First-principles data

Compound & Functional & Remark & Calculated Tauc gap [eV] & Real part of the refractive index at 633 nm \\
\hline
amorphous Zr51Ti32Hf17 oxide & r2SCAN with HSE06's shift & a learned potential made the glass & 4.31 & 2.230 \\